DFT results

Ta4VGe3 (I4/mcm), (101) surface, 11.1 Å film; vdW-DF3-opt1 (remark: doubtful: it includes the strain energy of another functional's geometry); specific surface energy 2.19 J/m²
(110) tetragonal Sr3MgIn2 surface (No. 123), 8.6 Å film; r2SCAN meta-GGA; specific surface energy 0.59 J/m²
(001) orthorhombic Au3Ga2Al surface (No. 59), 15.7 Å film; DFT (PBEsol); specific surface energy 0.91 J/m²
(010) orthorhombic Ba3Au4 surface (No. 71), 11.7 Å film; r2SCAN+D3(BJ) (remark: doubtful: it includes the strain energy of another functional's geometry); specific surface energy 0.74 J/m²